Within r2SCAN, FeAuSn$_2$ [P-3m1] is found to have a volume-normalised absorption cross-section of a small spherical particle in water over 400–700 nm of 13 μm²/μm³ and a volume-normalised absorption cross-section of a small spherical particle in water over 700–1350 nm of 3.9 μm²/μm³.
Within r2SCAN, K$_6$PaO$_6$ [R-3] is found to have a mean net atomic charge of K from Bader analysis of 0.81 e, a mean net atomic charge of Pa from Bader analysis of 2.85 e and a mean net atomic charge of O from Bader analysis of -1.29 e.
olivine NaYbGeO$_4$ was studied in r2SCAN, where its formation enthalpy equals -2.52 eV atom⁻¹.
Sc2Nb2C3 [C2/m] was studied in r2SCAN, where its K$_0$ equals 165 GPa.
Within r2SCAN, RbPuF$_4$ [Pnma] is found to have a minimum Pu–F interatomic distance of 2.29 angstrom and a minimum Rb–F interatomic distance of 2.70 angstrom.
Within r2SCAN, Ta$_5$RuRh$_4$ [P4/mmm] is found to have a lightness in the CIE L*a*b* color space of 79, an a* (CIELAB colour) of -2, a colour coordinate b* of -1 and a metric chroma C*$_{ab}$ of 2.
BaGdAuSe$_2$S [Cmcm] was studied in HSE06, where its computed minimum vertical gap between the valence and conduction bands equals 2.33 eV and its computed band gap including spin-orbit coupling equals 1.95 eV.
La$_3$Al$_2$Si$_2$ [Immm] was studied in r2SCAN, where its orbital-resolved DOS at E$_F$ for La 5d (eV⁻¹ per La atom) equals 0.64, its orbital-resolved DOS at E$_F$ for La 4f (eV⁻¹ per La atom) equals 0.047, its orbital-resolved DOS at E$_F$ for Al 3p (eV⁻¹ per Al atom) equals 0.23 and its orbital-resolved DOS at E$_F$ for Si 3p (eV⁻¹ per Si atom) equals 0.086.
TlHgVCl$_4$ [P2$_1$/m] was studied in r2SCAN+U+rVV10, where its formation energy relative to the convex hull equals 175 meV per atom, its density equals 4.74 g cm⁻³ and its energy of formation including the spin-orbit interaction equals -1.024 eV atom⁻¹.
Within r2SCAN+rVV10, MnGaSe$_3$ [Cmc2$_1$] is found to have a Mn-site V$_{zz}$ of 0.97 ×10²¹ V/m², an EFG asymmetry parameter η at the Mn site of 0.24, a modulus of the manganese nuclear quadrupole coupling e²Qq/h of 7.74 MHz, a highest ν$_{NQR}$(Mn) of 2.30 MHz, a Ga-site V$_{zz}$ of 3.17 ×10²¹ V/m² and an EFG asymmetry parameter η at the Ga site of 0.75.
Within r2SCAN, PuRhPdAu [Pmmm] is found to have a minimum Pd–Au interatomic distance of 2.84 angstrom and a minimum Pu–Rh interatomic distance of 2.84 angstrom.
Within r2SCAN, Y$_5$Ga$_3$ [C2/m] is found to have a (ρλ)_max (worst transport axis) of 80.0 ×10⁻¹⁶ Ω m² and a current spin polarization of 2 %.